{"compound": "CaPt4Au8", "space_group": "I4/mmm, No. 139", "method": "r2SCAN", "bare Drude plasma energy [eV]": 4.80, "minimum unscreened ħω_p over polarizations [eV]": 4.63, "LSPR quality factor −ε′/ε″ (λ = 633 nm)": 0.28, "αs (opaque sample) [%]": 37, "T_lum (film thickness 10 nm) [%]": 29, "width of the hyperbolic frequency range [eV]": 0.00}